Calculated properties

At the scalar-relativistic ωB97M-V level, an isolated pair of neutral Ti and Os atoms (lowest electronic state found, relative to the separate atoms) (remark: not checked against measurements) shows an energy relative to the separated atoms at R = 0.3 Å of 9368.6 eV, an energy relative to the separated atoms at R = 0.35 Å of 6261.1 eV, an energy relative to the separated atoms at R = 0.4 Å of 4279.6 eV, an energy relative to the separated atoms at R = 0.45 Å of 2994.4 eV, an energy relative to the separated atoms at R = 0.5 Å of 2150.8 eV and an energy relative to the separated atoms at R = 0.6 Å of 1179.0 eV.

According to scalar-relativistic MP2, an isolated neutral He–Lu atom pair (lowest electronic state found, relative to the separate atoms) (remark: not checked against measurements) has an energy relative to the separated atoms at R = 0.35 Å of 647.8 eV, an energy relative to the separated atoms at R = 0.4 Å of 457.0 eV, an energy relative to the separated atoms at R = 0.45 Å of 329.4 eV, an energy relative to the separated atoms at R = 0.5 Å of 241.4 eV, an energy relative to the separated atoms at R = 0.6 Å of 135.5 eV and an energy relative to the separated atoms at R = 0.7 Å of 81.04 eV.

According to scalar-relativistic ωB97M-V, an isolated pair of neutral Li and Hf atoms (lowest electronic state found, relative to the separate atoms) (remark: not checked against measurements) has an energy relative to the separated atoms at R = 0.4 Å of 680.1 eV, an energy relative to the separated atoms at R = 0.45 Å of 488.1 eV, an energy relative to the separated atoms at R = 0.5 Å of 356.8 eV and an energy relative to the separated atoms at R = 0.6 Å of 201.7 eV.

According to scalar-relativistic PBE0, an isolated pair of neutral Zn and Au atoms (lowest electronic state found, relative to the separate atoms) (remark: not checked against measurements) has an energy relative to the separated atoms at R = 1.4 Å of 30.17 eV, an energy relative to the separated atoms at R = 1.5 Å of 18.67 eV, an energy relative to the separated atoms at R = 1.6 Å of 11.25 eV, an energy relative to the separated atoms at R = 1.8 Å of 3.407 eV, an energy relative to the separated atoms at R = 2 Å of 0.283 eV and an energy relative to the separated atoms at R = 2.2 Å of -0.816 eV.

At the scalar-relativistic MP2 level, an isolated neutral Al–Mo atom pair (lowest electronic state found, relative to the separate atoms) (remark: not checked against measurements) shows an energy relative to the separated atoms at R = 1.3 Å of 27.68 eV, an energy relative to the separated atoms at R = 1.4 Å of 17.59 eV, an energy relative to the separated atoms at R = 1.5 Å of 11.17 eV, an energy relative to the separated atoms at R = 1.6 Å of 7.117 eV, an energy relative to the separated atoms at R = 1.8 Å of 2.969 eV and an energy relative to the separated atoms at R = 2 Å of 0.885 eV.

According to scalar-relativistic r2SCAN, an isolated pair of neutral Ge and Tc atoms (lowest electronic state found, relative to the separate atoms) (remark: not checked against measurements) has an energy relative to the separated atoms at R = 0.7 Å of 626.4 eV, an energy relative to the separated atoms at R = 0.8 Å of 377.1 eV and an energy relative to the separated atoms at R = 0.9 Å of 236.3 eV.

At the scalar-relativistic ωB97M-V level, an isolated pair of neutral Mo and Rh atoms (lowest electronic state found, relative to the separate atoms) (remark: not checked against measurements) shows an energy relative to the separated atoms at R = 1.3 Å of 38.25 eV, an energy relative to the separated atoms at R = 1.4 Å of 21.43 eV, an energy relative to the separated atoms at R = 1.5 Å of 11.27 eV, an energy relative to the separated atoms at R = 1.6 Å of 5.294 eV, an energy relative to the separated atoms at R = 1.8 Å of -0.003 eV and an energy relative to the separated atoms at R = 2 Å of -1.559 eV.

At the scalar-relativistic MP2 level, an isolated neutral N–Bi atom pair (lowest electronic state found, relative to the separate atoms) (remark: not checked against measurements; lacks spin-orbit coupling, which matters here) shows an energy relative to the separated atoms at R = 1.4 Å of 7.250 eV, an energy relative to the separated atoms at R = 1.5 Å of 2.146 eV, an energy relative to the separated atoms at R = 1.6 Å of -0.933 eV, an energy relative to the separated atoms at R = 1.8 Å of -3.640 eV and an energy relative to the separated atoms at R = 2 Å of -1.583 eV.

According to scalar-relativistic LDA, an isolated neutral Ru–Cd atom pair (lowest electronic state found, relative to the separate atoms) (remark: not checked against measurements) has an energy relative to the separated atoms at R = 1.4 Å of 38.71 eV, an energy relative to the separated atoms at R = 1.5 Å of 25.01 eV, an energy relative to the separated atoms at R = 1.6 Å of 16.10 eV, an energy relative to the separated atoms at R = 1.8 Å of 5.839 eV, an energy relative to the separated atoms at R = 2 Å of 1.323 eV and an energy relative to the separated atoms at R = 2.2 Å of -0.420 eV.

According to scalar-relativistic PBE0, an isolated neutral La–Ir atom pair (lowest electronic state found, relative to the separate atoms) (remark: not checked against measurements; lacks spin-orbit coupling, which matters here) has an energy relative to the separated atoms at R = 1.8 Å of -1.917 eV and an energy relative to the separated atoms at R = 2 Å of -5.867 eV.

According to scalar-relativistic MP2, an isolated neutral Ge–Y atom pair (lowest electronic state found, relative to the separate atoms) (remark: not checked against measurements) has an energy relative to the separated atoms at R = 0.9 Å of 228.4 eV, an energy relative to the separated atoms at R = 1 Å of 148.9 eV, an energy relative to the separated atoms at R = 1.1 Å of 98.36 eV, an energy relative to the separated atoms at R = 1.2 Å of 65.15 eV, an energy relative to the separated atoms at R = 1.3 Å of 42.83 eV and an energy relative to the separated atoms at R = 1.4 Å of 28.00 eV.

According to scalar-relativistic Hartree-Fock, an isolated pair of neutral Y and Ba atoms (lowest electronic state found, relative to the separate atoms) (remark: not checked against measurements) has an energy relative to the separated atoms at R = 0.35 Å of 8386.2 eV, an energy relative to the separated atoms at R = 0.4 Å of 5755.7 eV, an energy relative to the separated atoms at R = 0.45 Å of 4135.5 eV, an energy relative to the separated atoms at R = 0.5 Å of 3076.0 eV, an energy relative to the separated atoms at R = 0.6 Å of 1781.8 eV and an energy relative to the separated atoms at R = 0.7 Å of 1049.4 eV.